compound	functional	remark	transition-state enthalpy at 298 K (relative to the separated reactants, singlet path) [kJ/mol]
ligand-exchange pathway from RhHCl₂ + SiH₄ to RhH₂Cl + SiH₃Cl in the gas phase	r2SCAN-D4//ωB97X-D3(BJ)	not checked against measurements; DFT didn't confirm the whole path; the saddle lies below the separated products; part of the path wasn't followed, so the barrier may be higher	-104.9